{"compound": "cubic Y2O3", "space_group": "Ia-3", "system": "interstitial Mo", "method": "DFT-r2SCAN", "QTAIM charge of the Mo atom with the defect in the 0 charge state [e]": 0.47}
{"compound": "h-boron nitride", "system": "boron-site molybdenum", "method": "r2SCAN+rVV10", "remark": "this charge state isn't settled", "QTAIM charge of the Mo atom with the defect in the 0 charge state [e]": 1.61}
{"compound": "4H-SiC", "space_group": "P63mc", "system": "Mo on Si's site, on the 2a site with 4 C neighbours at a mean 1.88 Å", "method": "DFT-r2SCAN", "QTAIM charge of the Mo atom with the defect in the +2 charge state [e]": 1.80, "QTAIM charge of the Mo atom with the defect in the +1 charge state [e]": 1.66, "QTAIM charge of the Mo atom with the defect in the 0 charge state [e]": 1.47}
{"compound": "AlSb (aluminum antimonide)", "space_group": "F-43m, #216", "system": "aluminum-site molybdenum", "method": "r2SCAN+rVV10", "QTAIM charge of the Mo atom with the defect in the +1 charge state [e]": 0.63, "QTAIM charge of the Mo atom with the defect in the 0 charge state [e]": 0.58, "QTAIM charge of the Mo atom with the defect in the -2 charge state [e]": -0.07}
{"compound": "alpha-quartz GeO2", "space_group": "P3121", "system": "interstitial Mo", "method": "DFT-r2SCAN", "QTAIM charge of the Mo atom with the defect in the +6 charge state [e]": 2.90, "QTAIM charge of the Mo atom with the defect in the +5 charge state [e]": 2.63, "QTAIM charge of the Mo atom with the defect in the +4 charge state [e]": 2.32, "QTAIM charge of the Mo atom with the defect in the +3 charge state [e]": 2.59, "QTAIM charge of the Mo atom with the defect in the +2 charge state [e]": 2.79, "QTAIM charge of the Mo atom with the defect in the +1 charge state [e]": 1.87}
{"compound": "cubic Sc2O3", "space_group": "Ia-3", "system": "Mo on Sc's site, on the 8a site with 6 O neighbours at a mean 2.12 Å", "method": "DFT-r2SCAN", "QTAIM charge of the Mo atom with the defect in the +3 charge state [e]": 2.92, "QTAIM charge of the Mo atom with the defect in the +2 charge state [e]": 2.63, "QTAIM charge of the Mo atom with the defect in the +1 charge state [e]": 2.30, "QTAIM charge of the Mo atom with the defect in the 0 charge state [e]": 1.90, "QTAIM charge of the Mo atom with the defect in the -1 charge state [e]": 1.55}
{"compound": "Ta3N5 (tantalum(V) nitride)", "space_group": "Cmcm, #63", "system": "molybdenum in an interstitial position", "method": "DFT-r2SCAN", "QTAIM charge of the Mo atom with the defect in the +6 charge state [e]": 2.29, "QTAIM charge of the Mo atom with the defect in the +5 charge state [e]": 2.08, "QTAIM charge of the Mo atom with the defect in the +4 charge state [e]": 1.91, "QTAIM charge of the Mo atom with the defect in the +2 charge state [e]": 1.48, "QTAIM charge of the Mo atom with the defect in the 0 charge state [e]": 1.13}
{"compound": "rhombohedral YOF", "space_group": "R-3m", "system": "interstitial Mo", "method": "DFT-r2SCAN", "remark": "this charge state isn't settled", "QTAIM charge of the Mo atom with the defect in the +6 charge state [e]": 2.80, "QTAIM charge of the Mo atom with the defect in the +5 charge state [e]": 2.47, "QTAIM charge of the Mo atom with the defect in the +4 charge state [e]": 2.15, "QTAIM charge of the Mo atom with the defect in the +3 charge state [e]": 1.78, "QTAIM charge of the Mo atom with the defect in the +2 charge state [e]": 1.40, "QTAIM charge of the Mo atom with the defect in the +1 charge state [e]": 1.01}